Crystal; Theory; Remark; Result; experiment
cubic aluminum(111)/cubic beryllium sulfide (100) interface, lattice match 2; r²SCAN+rVV10 with HSE06 band edges; this method failed a lab check: a barrier's change between two metals on one substrate; "n-type SBH 1.97 eV; p-type SBH 2.11 eV"; -
P213 CoSi(111) on P63mc AlN(0001)B, fit 2; r²SCAN+rVV10 with HSE06 band edges; this method failed a lab check: a barrier's change between two metals on one substrate; "n-type SBH 2.66 eV; p-type SBH 2.98 eV"; -
cubic platinum(110)/tetragonal praseodymium oxytelluride (103) interface; r²SCAN+rVV10 with HSE06 band edges; "this method failed a lab check: a barrier's change between two metals on one substrate; 4f levels left out"; "n-type SBH 1.48 eV; p-type SBH 0.772 eV"; -
scandium monogermanide/SiGe(100) interface; r²SCAN with HSE06 band edges; -; "n-type SBH 0.515 eV; p-type SBH 0.519 eV"; -
a-Ti2Y2O7/4H-SiC; r²SCAN with hybrid band edges; "a learned potential made the glass; this method failed a lab check: barrier for electrons"; conduction band discontinuity (Ti2Y2O7 minus 4H-SiC) -0.299 eV; -
La-terminated lanthanum oxyorthosilicate (010) (X1 oxyorthosilicate structure) covered by cadmium(0001); r²SCAN+rVV10 with HSE06 band edges; -; n-type SBH 2.41 eV; -
Im-3m W(100) on Fm-3m CaO(100); r²SCAN+rVV10 with HSE06 band edges; this method failed a lab check: a barrier's change between two metals on one substrate; "n-type SBH 1.09 eV; p-type SBH 4.22 eV"; -
Ti3C2Cl2/single-layer platinum diselenide contact; r²SCAN+rVV10 with HSE06 band edges; this method failed a lab check: a barrier's change between two contacts, against spectra; "n-type SBH 0.538 eV; p-type SBH 1.20 eV"; -
tetragonal zirconium silicon sulfide (001)/trigonal magnesium bromide (0001) interface; r²SCAN+rVV10 with HSE06 band edges; this method failed a lab check: a barrier's change between two metals on one substrate; "n-type SBH 2.35 eV; p-type SBH 3.11 eV"; -
Cmcm ZrSi2(001) on C2/c Nb2O5(100); r²SCAN+rVV10 with HSE06 band edges; this method failed a lab check: a barrier's change between two metals on one substrate; "n-type SBH 0.266 eV; p-type SBH 3.84 eV"; -
P63/mmc Ta2GaC(0001) on P63mc AlN(11-20), fit 3; r²SCAN+rVV10 with HSE06 band edges; this method failed a lab check: a barrier's change between two metals on one substrate; "n-type SBH 2.14 eV; p-type SBH 3.51 eV"; -
Fm-3m Au(111) on R-3m NaErS2(0001); r²SCAN+rVV10 with HSE06 band edges; "this method failed a lab check: a barrier's change between two metals on one substrate; 4f levels left out"; "n-type SBH 2.73 eV; p-type SBH 0.411 eV"; -
cubic holmium monotelluride (100)/cubic sodium bromide (100) interface; r²SCAN+rVV10 with HSE06 band edges; "this method failed a lab check: a barrier's change between two metals on one substrate; 4f levels left out"; "n-type SBH 1.21 eV; p-type SBH 4.13 eV"; -
cubic aluminum(111)/hexagonal scandium oxysulfide (0001) interface; r²SCAN+rVV10 with HSE06 band edges; this method failed a lab check: a barrier's change between two metals on one substrate; "n-type SBH 0.424 eV; p-type SBH 2.82 eV"; -
hexagonal ruthenium(0001)/tetragonal barium hydride iodide (001) interface; r²SCAN+rVV10 with HSE06 band edges; this method failed a lab check: a barrier's change between two metals on one substrate; "n-type SBH 1.16 eV; p-type SBH 2.34 eV"; -
tetragonal indium(101)/trigonal tin disulfide (0001) interface; r²SCAN+rVV10 with HSE06 band edges; this method failed a lab check: a barrier's change between two metals on one substrate; "n-type SBH 0.240 eV; p-type SBH 2.04 eV"; -
lanthanum disilicide/beryllium telluride (001) interface; r²SCAN with HSE06 band edges; "this method failed a lab check: a barrier's change between two contacts on one III–V crystal; this method failed a lab check: a barrier's change between two nitrides or other such compounds on Si or Ge"; "n-type SBH 1.42 eV; p-type SBH 0.984 eV"; -
yttrium phosphate (100) (zircon structure) covered by nickel(001); r²SCAN+rVV10 with HSE06 band edges; -; n-type SBH 3.70 eV; -
hexagonal lanthanum(0001)/orthorhombic AlGaN2(110) [wurtzite (10-10)] interface, lattice match 2; r²SCAN+rVV10 with HSE06 band edges; this method failed a lab check: a barrier's change between two metals on one substrate; "n-type SBH 1.55 eV; p-type SBH 2.84 eV"; -
terbium/gallium phosphide (110) interface; r²SCAN with HSE06 band edges; "this method failed a lab check: a barrier's change between two contacts on one III–V crystal; this method failed a lab check: a barrier's change between two nitrides or other such compounds on Si or Ge; 4f levels left out"; "n-type SBH 1.16 eV; p-type SBH 1.08 eV"; -
cubic gold(111)/rhombohedral lithium niobate (11-20) interface; r²SCAN+rVV10 with HSE06 band edges; this method failed a lab check: a barrier's change between two metals on one substrate; "n-type SBH 1.20 eV; p-type SBH 3.84 eV"; -
Fm-3m Ir(100) on Fm-3m NaCl(100); r²SCAN+rVV10 with HSE06 band edges; this method failed a lab check: a barrier's change between two metals on one substrate; "n-type SBH 2.34 eV; p-type SBH 4.35 eV"; -
hexagonal molybdenum phosphide (10-11)/monoclinic HgCdO2(11-1) interface; r²SCAN+rVV10 with HSE06 band edges; this method failed a lab check: a barrier's change between two metals on one substrate; "n-type SBH -0.123 eV; p-type SBH 1.97 eV"; -
W(110) on Al2O3(11−20) (corundum structure); r²SCAN+rVV10 with HSE06 band edges; -; n-type SBH 2.99 eV; W on Al2O3: Schottky barrier for electrons 3.9 eV (film, STM hot-electron injection)
cubic gold(100)/cubic barium stannate (100) interface; r²SCAN+rVV10 with HSE06 band edges; this method failed a lab check: a barrier's change between two metals on one substrate; "n-type SBH 0.631 eV; p-type SBH 1.95 eV"; -
tetragonal ruthenium dioxide (110)/orthorhombic potassium peroxide (110) interface; r²SCAN+rVV10 with HSE06 band edges; this method failed a lab check: a barrier's change between two metals on one substrate; "n-type SBH 3.32 eV; p-type SBH 0.919 eV"; -
trigonal zirconium ditelluride (0001)/rhombohedral cadmium chloride (0001) interface; r²SCAN+rVV10 with HSE06 band edges; this method failed a lab check: a barrier's change between two metals on one substrate; "n-type SBH 0.937 eV; p-type SBH 3.92 eV"; -
cubic gold(110)/trigonal magnesium iodide (0001) interface; r²SCAN+rVV10 with HSE06 band edges; this method failed a lab check: a barrier's change between two metals on one substrate; "n-type SBH 1.43 eV; p-type SBH 2.71 eV"; -
Pm-3n V3Sn(100) on P42/mnm SnO2(100); r²SCAN+rVV10 with HSE06 band edges; this method failed a lab check: a barrier's change between two metals on one substrate; "n-type SBH -0.479 eV; p-type SBH 3.33 eV"; -
Al(001) on MgAl2O4(001) (spinel structure); r²SCAN+rVV10 with HSE06 band edges; -; n-type SBH 2.28 eV; -
cubic sodium(100)/cubic potassium zinc fluoride (100) interface; r²SCAN+rVV10 with HSE06 band edges; this method failed a lab check: a barrier's change between two metals on one substrate; "n-type SBH 1.21 eV; p-type SBH 5.16 eV"; -
Fm-3m Co2MnSi(110) on Pnma SrSnO3(001); r²SCAN+rVV10 with HSE06 band edges; this method failed a lab check: a barrier's change between two metals on one substrate; "n-type SBH -0.0944 eV; p-type SBH 3.67 eV"; -